First-principles data

interstitial O at the asymmetric 104° grain boundary (2 -3 5)/(-1 0 -1) in MnP-type NiSi, site ranked 49 of 156 from the most stable by a learned potential, 0.79 solute atoms per nm² by RPBE (remark: not checked against measurements; may depend on the cell's size) → energy of segregation from the most favourable site in bulk NiSi (negative if exothermic) -0.77 eV